First-principles data

| compound | symmetry | system | functional | energy relative to the R3m order with 25% unlike pairs [meV/atom] |
|---|---|---|---|---|
| GaAl₂B₂N₅ | R3m | 12% unlike-species pairs, R3m ordering | DFT (r2SCAN) | -4.369 |
| ordered CdS₀.₅Se₀.₅ | R3m | 38% unlike-species pairs, R3m ordering | SevenNet-l3i5 (machine-learned potential) | -0.155 |